Formula & Case & Method & Br-H internuclear distance for the bond broken in going from reactants to products [Å] & Br–H Mayer BO (bond cleaved in the reaction) & Ru–Br distance (bond formed in the reaction) [Å] & Ru-Br Mayer bond order (bond formed by the reaction) & Ru–H distance (bond formed in the reaction) [Å] & Ru-H Mayer bond order (bond formed by the reaction) \\
\hline
the reactant complex of the gas-phase oxidative addition Ru(C6H6) + HBr → RuH(C6H6)Br & triplet & ωB97X-D3(BJ) & 1.43 & 0.94 & 2.55 & 0.43 & 3.29 & 0.00 \\